Calculated properties

NaSO2 (P2/c, monoclinic) by DFT (r2SCAN) => S quadrupolar coupling magnitude 23.7 MHz, highest S NQR frequency 13.1 MHz